Compound	Space group	Functional	Volume [Å³ per atom]
rhombohedral lithium scandium oxide Li3ScO3	R-3, rhombohedral	r2SCAN+rVV10	9
monoclinic calcium silver silicide Ca2AgSi2	C2/m, monoclinic	r2SCAN	22
cubic lanthanum bismuth oxide La3BiO6	Ia-3, cubic	HSEsol	18
TiGeSiO6	P321	HSE06	9